Calculated properties

At the HSE12 level, CrIr2(001) (Cmcm, no. 63) (4.2 Å film) shows a workfunction of 5.20 eV.
According to PET-MAD-S 1.6 (machine-learned potential), Hf6CN5(010) (Cmmm, no. 65) (6.8 Å film) has a surface energy per unit area of 1.42 J m⁻².
At the r2SCAN-L level, an Al atom occupying a Nb lattice site (AlNb) in Nb2C (P-3m1, no. 164) (1 in 18) (remark: doubtful: it includes the strain energy of another functional's geometry) shows a substitutional energy of 1.22 eV.
At the r2SCAN+D3(BJ) level, ordered InSe0.25S1.75 (Cm, no. 8) shows an atomic volume of 23.1 Å^3/atom.
According to MEAM (force field), MnFe3Ni (R3m, no. 160) has an atomic volume of 11.8 Å^3/atom.
At the GGA-PBEsol level, TiCu4 (I4/m, no. 87) shows an atomic volume of 12.2 Å^3/atom.
At the r2SCAN+D3(BJ) level, a neutral H interstitial in Cs5Nb2S4Br9 (Immm) (40-atom cell) shows a net magnetic moment of the simulation cell (spin only) of 1 Bohr magnetons and a largest local spin magnetic moment μ_spin of 0.405 Bohr magnetons.
According to r²SCAN, a P atom occupying an In lattice site (PIn) in chalcopyrite AgInS2 (I-42d, no. 122) (1 in 8) (remark: doubtful: it includes the strain energy of another functional's geometry) has a substitutional energy of 3.02 eV.